Simulation summary

Compound  System  Theory  Remark  Surface energy (mean of both faces, relative to the crystal and free HF and H2O at 0 K) [J/m2]  Energy relative to the bulk monoclinic (P21/c) phase and free HF and H2O at 0 K [meV per cation]  Energy change from the bare film (per O replaced by 2 F, taking up HF and giving off H2O, negative if favorable) [eV]  Magnitude of the difference between its faces' vacuum levels [eV]  Change in ionisation energy from the bare film (from the bulk band edge, mean of both faces) [eV]
isolated slab with 5 metal-atom layers built from bulk P21/c ZrO2 in the (-111) orientation  44 Å² surface cell, 2 × (one O swapped for 2 F) on each of the top and bottom faces  r2SCAN+rVV10  not checked against measurements  -0.17  -46.9  -2.122  0.79  1.48